Cs7RbPb2Cl12 (space group No. 155); PBE; theoretical band gap 4.3 eV
CoNi3HfZrSi4 (space group No. 3); PBEsol; theoretical band gap 0.0 eV
ordered In0.8Ga0.2As (space group No. 8); PBE+D3(BJ); theoretical band gap 0.0 eV; vs experiment: In0.8Ga0.2As (alloy, F-43m): band gap 0.51 eV (film, 300 K, direct, epitaxial single crystal on (100) GaAs, n = 1e17 to 1e18 cm-3, electroreflectance)
MgCd2Te3 (space group No. 119); HSE06@PBE; theoretical band gap 1.9 eV